Computed values

Q: What does MACE-MPA-0 (machine-learned potential) give for In₂GaP₃ [Imm2] ([010], [001] shear strain component = +4.5%) (remark: without LO-TO splitting)?
A: The highest phonon wavenumber at q = 0 (without LO–TO splitting) is 335 1/cm.